When amorphous IZO (Zn:In = 57:43) is calculated with r2SCAN+rVV10 (remark: a learned potential made the glass), the harmonic heat capacity (500 K) is 0.478 J/(g K) and the harmonic heat capacity (600 K) is 0.490 J/(g K). When amorphous Si66Zr19Mg15 oxynitride with 35% N is calculated with r2SCAN+rVV10 (remark: a learned potential made the glass), the harmonic heat capacity (100 K) is 0.210 J/(g K), the harmonic heat capacity (150 K) is 0.345 J/(g K), the harmonic heat capacity (200 K) is 0.460 J/(g K), the harmonic heat capacity (250 K) is 0.555 J/(g K), the harmonic heat capacity (300 K) is 0.632 J/(g K) and the harmonic heat capacity (400 K) is 0.745 J/(g K). When amorphous IZO (In:Zn = 54:46) is calculated with r2SCAN+rVV10 (remark: a learned potential made the glass), the harmonic heat capacity (500 K) is 0.462 J/(g K) and the harmonic heat capacity (600 K) is 0.474 J/(g K). When amorphous cobalt-zirconium-iron-boron (65 at.% Co, 15 at.% Zr, 14 at.% Fe and 6 at.% B) is calculated with r2SCAN (remark: a learned potential made the glass), the harmonic heat capacity (500 K) is 0.399 J/(g K) and the harmonic heat capacity (600 K) is 0.403 J/(g K). When amorphous Al₃₇.₆Si₆.₆O₂₇.₉N₂₇.₉ is calculated with r2SCAN+rVV10 (remark: a learned potential made the glass), the harmonic heat capacity (500 K) is 1.00 J/(g K) and the harmonic heat capacity (600 K) is 1.06 J/(g K). When amorphous germanium-arsenic-tellurium (27 at.% Ge, 36 at.% As and 37 at.% Te) is calculated with r2SCAN+rVV10 (remark: a learned potential made the glass), the harmonic heat capacity (100 K) is 0.193 J/(g K), the harmonic heat capacity (150 K) is 0.227 J/(g K), the harmonic heat capacity (200 K) is 0.242 J/(g K), the harmonic heat capacity (250 K) is 0.250 J/(g K), the harmonic heat capacity (300 K) is 0.255 J/(g K) and the harmonic heat capacity (400 K) is 0.259 J/(g K). We ran r2SCAN on amorphous cobalt-aluminum-silicon-boron (60 at.% Co, 19 at.% Al, 7 at.% Si and 14 at.% B) (remark: a learned potential made the glass) and found that its harmonic heat capacity (500 K) is 0.535 J/(g K) and its harmonic heat capacity (600 K) is 0.545 J/(g K). When amorphous (Al₀.₇₈Y₀.₂₂)₂O₃ is calculated with r2SCAN+rVV10 (remark: a learned potential made the glass), the harmonic heat capacity (500 K) is 0.819 J/(g K) and the harmonic heat capacity (600 K) is 0.858 J/(g K). When amorphous Bi-Nb-Ti-O (cation ratio Bi:Nb:Ti = 58:35:7) is calculated with r2SCAN+rVV10 (remark: a learned potential made the glass), the harmonic heat capacity (500 K) is 0.349 J/(g K) and the harmonic heat capacity (600 K) is 0.359 J/(g K). When amorphous silicon-tellurium (26 at.% Si and 74 at.% Te) is calculated with r2SCAN+rVV10 (remark: a learned potential made the glass), the harmonic heat capacity (100 K) is 0.171 J/(g K), the harmonic heat capacity (150 K) is 0.199 J/(g K), the harmonic heat capacity (200 K) is 0.214 J/(g K), the harmonic heat capacity (250 K) is 0.224 J/(g K), the harmonic heat capacity (300 K) is 0.229 J/(g K) and the harmonic heat capacity (400 K) is 0.236 J/(g K). We ran r2SCAN+rVV10 on amorphous germanium-arsenic-tellurium-selenium (22 at.% Ge, 19 at.% As, 28 at.% Te and 31 at.% Se) (remark: a learned potential made the glass) and found that its harmonic heat capacity (500 K) is 0.271 J/(g K) and its harmonic heat capacity (600 K) is 0.273 J/(g K). We ran r2SCAN+rVV10 on amorphous Si₂₄.₂Al₁₆.₈O₃₀.₁N₂₈.₉ (remark: a learned potential made the glass) and found that its harmonic heat capacity (500 K) is 0.979 J/(g K) and its harmonic heat capacity (600 K) is 1.04 J/(g K). We ran r2SCAN+rVV10 on amorphous Al-Zr-Ta-O (cation ratio Al:Zr:Ta = 56:39:5) (remark: a learned potential made the glass) and found that its harmonic heat capacity (100 K) is 0.181 J/(g K), its harmonic heat capacity (150 K) is 0.300 J/(g K), its harmonic heat capacity (200 K) is 0.402 J/(g K), its harmonic heat capacity (250 K) is 0.481 J/(g K), its harmonic heat capacity (300 K) is 0.542 J/(g K) and its harmonic heat capacity (400 K) is 0.623 J/(g K). We ran r2SCAN+rVV10 on amorphous Ta-Ti-Bi-O (cation ratio Ta:Ti:Bi = 50:40:10) (remark: a learned potential made the glass) and found that its harmonic heat capacity (500 K) is 0.424 J/(g K) and its harmonic heat capacity (600 K) is 0.440 J/(g K). When amorphous Ba/B-doped SiO₂ (17 cation % Ba and 7 cation % B) is calculated with r2SCAN+rVV10 (remark: a learned potential made the glass), the harmonic heat capacity (500 K) is 0.748 J/(g K) and the harmonic heat capacity (600 K) is 0.794 J/(g K). We ran r2SCAN+rVV10 on amorphous boron-carbon-nitrogen (51 at.% B, 14 at.% C and 35 at.% N, mass density 2.341 g cm⁻³) (remark: a learned potential made the glass) and found that its harmonic heat capacity (100 K) is 0.161 J/(g K), its harmonic heat capacity (150 K) is 0.334 J/(g K), its harmonic heat capacity (200 K) is 0.523 J/(g K), its harmonic heat capacity (250 K) is 0.708 J/(g K), its harmonic heat capacity (300 K) is 0.880 J/(g K) and its harmonic heat capacity (400 K) is 1.17 J/(g K).